With PBEsol on r2SCAN geometries, we obtain for the N knock-on in gallium nitride (P6$_{3}$mc) (B4 (wurtzite) structure, knock-on atom with 4 bonds to Ga, 192-atom box at 0 K, knock-on direction [-0.79 -0.21 1 -0.34], 40° from aiming at a first neighbour, Ga atom at forward distance 1.5 Å and lateral offset 1.2 Å, one simulation with 42.8 eV initial kinetic energy) (remark: not checked against measurements) a stored energy E$_{stored}$ of the displacement damage after structural relaxation of 7.27 eV.

With PBEsol on r2SCAN geometries, we obtain for the O knock-on in IGZO (layered, Ga/Zn-ordered, axes b < a < c, PKA bonded to 1 Ga and 3 In, 182-atom supercell, 0 K, recoil ~3° off [001], 56° from the closest bond direction, impact parameter 1.7 Å to the O atom 4.5 Å ahead, single trajectory, recoil energy 15.7 eV) (remark: not checked against measurements) a stored energy E$_{stored}$ of the displacement damage after structural relaxation of 4.67 eV.

Calculations on the Ga knock-on in ordered In$_{0.5}$Ga$_{0.5}$As (ZB with CuAu ordering, 4 As nearest neighbours, 144-atom cell, 0 K, PKA direction [0.33 -1 -0.5], 25° off the nearest-neighbour bond, straight-line miss distance 1.0 Å at the As atom 2.3 Å ahead, single run at 11.9 eV) with PBEsol on r2SCAN geometries (remark: not checked against measurements) yield a stored energy E$_{stored}$ of the displacement damage after structural relaxation of 3.07 eV.

Calculations on the As knock-on in aluminum arsenide (F$\bar{4}$3m) (17.2 eV PKA bonded to 4 Al, 144-atom supercell, 0 K, recoil along [0.75 0.4 1], 54° from the direction to a bonded neighbor, impact parameter 1.4 Å relative to the As atom 3.8 Å ahead, single trajectory) with PBEsol on r2SCAN geometries (remark: not checked against measurements) yield a stored energy E$_{stored}$ of the displacement damage after structural relaxation of 6.62 eV.

With RPBE on r2SCAN geometries, we obtain for the O knock-on in hafnium oxide (monoclinic baddeleyite, a < b < c, β = 99°, 3-fold coordinated by Hf, 192-atom cell at 0 K, recoil about 3° off [$\bar{1}$00] and 59° from the nearest bond direction, path passing 1.0 Å from the Hf atom 3.4 Å ahead, single trajectory at 42.8 eV recoil energy) (remark: not checked against measurements) a stored energy E$_{stored}$ of the displacement damage after structural relaxation of 4.78 eV.

With HSE06 on r2SCAN geometries, we obtain for the S knock-on in molybdenum disulfide (2H phase, Mo coordination 3, 150 atoms, 0 K, r2SCAN+rVV10 a and c, Miller-Bravais recoil direction [-1 0.04 0.96 0.42], 4° from the nearest bond, impact parameter 0.2 Å relative to the Mo atom 2.4 Å ahead, one trajectory, recoil energy 24.8 eV) (remark: not checked against measurements) a stored energy E$_{stored}$ of the displacement damage after structural relaxation of 6.09 eV.

With r2SCAN, we obtain for the B knock-on in boron nitride (F$\bar{4}$3m) (single 39.1 eV recoil event, 4 N nearest neighbours, 184-atom supercell at 0 K, initial velocity ~3° from [111] and 3° from the vector to one of those neighbours, aimed to miss the N atom 1.6 Å ahead by 0.1 Å) (remark: not checked against measurements) a stored energy E$_{stored}$ of the displacement damage after structural relaxation of 14.63 eV.

With r2SCAN, we obtain for the Te knock-on in antimony telluride (tetradymite, 140-atom cell, T = 0 K, lattice relaxed with r2SCAN+rVV10, knock-on atom with 3 Sb neighbours, launched along [0.93 -1 0.07 0.06], 19° from pointing straight at a bonded neighbour, 1.0 Å miss distance from the Sb atom 2.8 Å ahead, one MD trajectory, recoil energy 18.8 eV) (remark: not checked against measurements) a stored energy E$_{stored}$ of the displacement damage after structural relaxation of 3.43 eV.